Computed values

We ran r2SCAN+rVV10 with HSE06 band edges on Cdᵢ in ordered Cd₀.₅Zn₀.₅Te in #115 (remark: further charges may be stable) and found that its transition level above valence band (+2/+1) is 1.11 eV, its transition level below conduction band (+2/+1) is 0.71 eV, its transition level above valence band (+1/0) is 1.34 eV and its transition level below conduction band (+1/0) is 0.48 eV. We ran PBE0 on F(O)-P(Si) in hafnon (hafnium(IV) silicate) (remark: some electrons of F_O–P_Si(-6) may be the host's own; F_O–P_Si(-6) may not be converged; the host may rearrange around F_O–P_Si(-6)) and found that its transition level above valence band (-4/-6) is 7.35 eV. When Sr on Hf's site next to interstitial H in HfZrO4 in Pc (an ordered alloy) is calculated with r2SCAN (remark: the host may rearrange around Sr_Hf–H_i(+2); the host may rearrange around Sr_Hf–H_i(+1)), the transition level above valence band (+2/+1) is 0.02 eV. We ran r2SCAN with HSE06 band edges on V(Sr) in O₁₆Sr₂Zr₇ in #148 (remark: further charges may be stable) and found that its transition level above valence band (+1/-2) is 1.28 eV and its transition level below conduction band (+1/-2) is 4.39 eV. When As(Ga)-Si(Ga) in zinc-blende gallium monoarsenide in #216 is calculated with HSE06, the transition level above valence band (+3/+2) is 0.16 eV, the transition level below conduction band (+3/+2) is 1.19 eV, the transition level above valence band (+2/+1) is 0.51 eV and the transition level below conduction band (+2/+1) is 0.84 eV. When interstitial Ru in NaYRuH6 in F-43m is calculated with DD-RSH-CAM, the transition level above valence band (+2/+1) is 3.31 eV, the transition level below conduction band (+2/+1) is 1.76 eV, the transition level above valence band (+1/0) is 3.71 eV, the transition level below conduction band (+1/0) is 1.36 eV, the transition level above valence band (0/-1) is 5.03 eV and the transition level below conduction band (0/-1) is 0.04 eV. We ran DD-RSH-CAM on C on P's site in BaCaZnP2 in Cmc21 (site 4a at 0 0.16 0.55) and found that its transition level above valence band (0/-1) is 0.60 eV and its transition level below conduction band (0/-1) is 0.67 eV. When interstitial Cu in β-TeO2 in Pbca is calculated with HSE06, the transition level above valence band (+2/+1) is 1.44 eV and the transition level below conduction band (+2/+1) is 1.85 eV. When Mo(V) in alphaII-oxovanadium(V) phosphate is calculated with r2SCAN+rVV10 with HSE06 band edges (remark: further charges may be stable), the transition level above valence band (+1/0) is 2.14 eV and the transition level below conduction band (+1/0) is 0.97 eV. When Li(Sn) in TlI-type stannous sulfide is calculated with HSE06 (remark: By its imaginary polar vibration the perfect crystal would distort at 0 K, and these numbers are for the undistorted form), the transition level above valence band (0/-1) is 0.00 eV and the transition level below conduction band (0/-1) is 0.56 eV. When Hᵢ in BaBi₂O₆ in #162 is calculated with DD-RSH-CAM, the transition level above valence band (+1/-1) is 3.66 eV and the transition level below conduction band (+1/-1) is 0.53 eV. We ran r2SCAN with HSE06 band edges on Hᵢ in F₆InY in #225 and found that its transition level above valence band (+1/-1) is 5.87 eV and its transition level below conduction band (+1/-1) is 2.42 eV. We ran HSE06 on F on O's site in LiHo3Ge2O8F2 in C2/c (site 8f at 0.23 0.41 0.67) (remark: 4f levels left out) and found that its transition level above valence band (+1/-1) is 4.39 eV and its transition level below conduction band (+1/-1) is 1.78 eV. When Sb(Sn) in Au₂K₂S₄Sn in #2 is calculated with r2SCAN+rVV10 with HSE06 band edges, the transition level above valence band (+1/0) is 1.41 eV, the transition level below conduction band (+1/0) is 1.25 eV, the transition level above valence band (0/-1) is 1.74 eV and the transition level below conduction band (0/-1) is 0.93 eV. We ran HSE06 on Mn(Hf) in monoclinic hafnium(IV) oxide in #14 and found that its transition level above valence band (0/-1) is 1.72 eV, its transition level below conduction band (0/-1) is 3.99 eV, its transition level above valence band (-1/-2) is 2.66 eV and its transition level below conduction band (-1/-2) is 3.06 eV. We ran HSE06 on Nᵢ in CClLaN₂ in #11 and found that its transition level above valence band (+3/+2) is 0.43 eV, its transition level below conduction band (+3/+2) is 4.23 eV, its transition level above valence band (0/-1) is 1.99 eV, its transition level below conduction band (0/-1) is 2.67 eV, its transition level above valence band (-1/-3) is 3.05 eV and its transition level below conduction band (-1/-3) is 1.61 eV. We ran HSE06 on In(Ag) in ordered AgIn₀.₅Ga₀.₅Te₂ in #82 (site 2a at 0 0 0) (remark: further charges may be stable) and found that its transition level above valence band (+2/0) is 0.90 eV and its transition level below conduction band (+2/0) is 0.23 eV. When O(As)-V(As) in B3 aluminium arsenide is calculated with r2SCAN (remark: the host may rearrange around O_As–v_As(+1); the host may rearrange around O_As–v_As(0); O_As–v_As can rearrange into a lower defect), the transition level above valence band (+1/0) is 0.69 eV. When V vacancy in YVO4 in I41/amd is calculated with r2SCAN with HSE06 band edges (remark: further charges may be stable), the transition level above valence band (+3/+2) is 0.08 eV, the transition level below conduction band (+3/+2) is 4.41 eV, the transition level above valence band (+2/+1) is 1.76 eV, the transition level below conduction band (+2/+1) is 2.73 eV, the transition level above valence band (+1/-1) is 2.94 eV and the transition level below conduction band (+1/-1) is 1.55 eV. When Al on Si's site next to interstitial O in diamond cubic Si in Fd-3m is calculated with r2SCAN, the transition level above valence band (+1/-1) is -0.02 eV. When Hᵢ in GaO₆Sc₃ in #148 is calculated with DD-RSH-CAM, the transition level above valence band (+1/-1) is 5.15 eV and the transition level below conduction band (+1/-1) is 2.67 eV. We ran HSE06 on Hᵢ in S₂Sr₃Te in #71 and found that its transition level above valence band (+1/-1) is 1.50 eV and its transition level below conduction band (+1/-1) is 1.15 eV. We ran r2SCAN with HSE06 band edges on Oᵢ in B₅O₁₂Tm₃ in #53 (remark: 4f levels left out) and found that its transition level above valence band (+2/+1) is 0.67 eV, its transition level below conduction band (+2/+1) is 6.50 eV, its transition level above valence band (+1/0) is 1.05 eV, its transition level below conduction band (+1/0) is 6.12 eV, its transition level above valence band (0/-1) is 3.49 eV and its transition level below conduction band (0/-1) is 3.68 eV. When B(Sn) in Ga₄Sb₂SeSn in #121 is calculated with r2SCAN+rVV10 with HSE06 band edges, the transition level above valence band (0/-1) is 0.02 eV and the transition level below conduction band (0/-1) is 0.65 eV.